PBEsol ΔSCF on HSE06 geometries predicts that an O atom (bonded to 2 Al at 1.80 to 2.07 Å and 1 Zr at 2.07 Å; 3.0 Å from the defect's centre; 0.9 Å into the amorphous Al2O3 from the interface) at interstitial H (charge -1; 3.1 Å into the amorphous Al2O3 from the interface) in a stack of amorphous Al2O3 with an amorphous ZrO2 overlayer (remark: atoms' shifts narrowly missed their lab check; one small model of the interface; includes a wider rearrangement of the stack) has an O 1s binding energy shift with respect to the same atom without the defect of -0.15 eV, an initial-state O 1s binding energy shift relative to the same atom in the defect-free structure of -0.12 eV and a final-state contribution to the O 1s core-level shift relative to the same atom without the defect of -0.03 eV.
HSE06 ΔSCF on r²SCAN geometries predicts that an O atom (neighbours Ga at 1.82 Å (which has 4 O), Ga at 1.84 Å (4 O), Zn at 1.99 Å (4 O)) in non-crystalline Ga-Zn oxide of metal composition Ga:Zn = 5:1 (sample 5, generated by quenching, no defect introduced) (remark: not checked against measurements; a learned potential made the glass) has a ΔBE(O 1s) relative to the O mean in the defect-free film of 0.05 eV.
PBEsol ΔSCF on r²SCAN geometries predicts that a defect pair of a hydrogen interstitial and a hafnium dopant on a lanthanum site in A-La2O3 (charge +2, on the O site with 4 La at 2.37 to 2.45 Å, atom: O with 1 H at 0.99 Å, 5 La at 2.53 to 2.96 Å and 2 O at 2.64 to 2.88 Å, 1.0 Å from the defect) (remark: such values missed their lab check) has an O 1s XPS chemical shift vs. the equivalent site in the defect-free crystal of 2.18 eV and an O 1s binding energy minus its site-averaged value in the defect-free lattice of 1.92 eV.
r²SCAN ΔSCF on HSE06 geometries predicts that an added O atom (bonded to 2 Si at 1.64 to 1.68 Å with an angle of 147°; at the interface) at a Si dangling bond (backed by three Si, a model of the Pb1 centre) with added O (charge +1; 0.5 Å into the Si from the interface) in a stack of Si4O5N2 on Si(001) (remark: atoms' shifts narrowly missed their lab check; one small model of the interface) has an O 1s XPS peak shift toward higher binding energy from the average position inside the amorphous Si4O5N2 before the defect is introduced of -0.53 eV.
HSE06 ΔSCF on r²SCAN geometries gives an O atom (of a hydroxyl; neighbours Zn at 2.04 Å (which has 4 O), Zn at 2.07 Å (4 O), In at 2.31 Å (6 O); H at 1.005 Å; 1.01 Å from the defect) at interstitial H (charge +1; as a hydroxyl; nearest metals Zn at 2.2 Å, Zn at 2.5 Å, In at 2.7 Å, In at 2.8 Å and Zn at 2.8 Å) in amorphous In-Zn oxide (In:Zn = 1:3) (remark: a learned potential made the glass; without the cell's charged background, about 0.2 eV higher per unit of positive charge) a ΔBE(O 1s) relative to the O mean in the defect-free film of 1.43 eV.
HSE06 ΔSCF on r²SCAN geometries gives a defect pair of a fluorine interstitial and a hafnium dopant on a zirconium site in monoclinic ZrO2 (charge -1, atom: O with 2 Zr at 2.07 Å, 1 Hf at 2.13 Å and 1 F at 2.45 Å, 2.1 Å from the defect) (remark: such values missed their lab check) an O 1s XPS chemical shift vs. the equivalent site in the defect-free crystal of -0.27 eV and an O 1s binding energy minus its site-averaged value in the defect-free lattice of -0.52 eV.
LAK ΔSCF on r²SCAN geometries predicts that an O atom (neighbours Zn at 1.88 Å (which has 4 O), Zn at 2.04 Å (4 O), In at 2.24 Å (6 O), In at 2.30 Å (5 O); 2.37 Å from the defect) at interstitial H (charge -1; as H on metal; nearest metals Zn at 1.6 Å, In at 1.8 Å, Zn at 2.4 Å, Zn at 2.9 Å and Zn at 3.1 Å) in non-crystalline In-Zn oxide of metal composition In:Zn = 1:2 (remark: not checked against measurements; a learned potential made the glass; usually not the lowest form at this charge; without the cell's charged background, about 0.2 eV higher per unit of positive charge) has a ΔBE(O 1s) relative to the O mean in the defect-free film of -0.45 eV.
HSE06 ΔSCF on r²SCAN geometries predicts that an O atom (neighbours Ga at 1.90 Å (which has 4 O), In at 2.15 Å (5 O), In at 2.32 Å (6 O), In at 2.32 Å (6 O); 2.04 Å from the defect) at an O vacancy (charge +2; the missing O was bonded to 2 In and 1 Ga; nearest metals Ga at 1.8 Å, In at 2.0 Å, In at 2.5 Å, In at 3.4 Å and Zn at 3.5 Å) in amorphous multicomponent oxide with In, Ga and Zn cations in a mole ratio of 3:1:1 (remark: not checked against measurements; a learned potential made the glass; includes a lasting rearrangement of the glass; without the cell's charged background, about 0.2 eV higher per unit of positive charge) has a ΔBE(O 1s) relative to the O mean in the defect-free film of 0.72 eV.